Calculated properties

r2SCAN, against HSE06's band edges run on perovskite YGaO₃, Br at an interstitial site finished: EC − ED = 2.33 eV, acceptor ionization energy ΔEA from the valence band edge = 3.63 eV, depth of the defect's deepest level from the nearer band edge = 2.33 eV
r2SCAN run on Hf2CuSi2 in C2/m finished: G = 100 GPa, E = 250 GPa